According to r2SCAN, the strontium platinum plutonium oxide SrPtPuO₆ (P3̄1c) has a hull distance of 72 meV per atom, a cohesion energy of 5.23 eV/atom, a density ρ of 7.66 g/cc and a formation energy with SOC of -2.213 eV/atom.
At the r²SCAN+U level, the manganese indium protactinium oxide MnInPaO₆ (P312) shows a V/N of 12 A^3/atom.